PBEsol predicts that CoHfMnPt (Pmmm, orthorhombic) (+0.5% biaxial strain in the (001) plane) has a density of states within about 0.2 eV of the Fermi level of 0.630 states/eV per atom, a mean Fermi velocity of 3.588 10⁵ m/s, a spin polarisation near the Fermi level of -64.37 %, a largest spin moment on one atom of 3.142 μB, an energy relative to the unstrained cell of 0.630 meV/atom and a mean in-plane stress, positive in tension of 1.348 GPa.